Crystal; Space group; System; Theory; Computed widest gap near the Fermi level [eV]; Computed gap between filled and empty levels [eV]
rhombohedral Al4Ga3InP8; R3m; neutral Ga-on-Al antisite (Ga_{Al}) (site 1 of 4), 48-site supercell; GW (G0W0 from PBEsol); 1.556; 1.556
monoclinic Zn2Cd2Be3Se7; Cm; Se-site Te (Te_{Se}) (site 2 of 7), 1 of 21 replaced; r2SCAN meta-GGA; 1.737; 1.737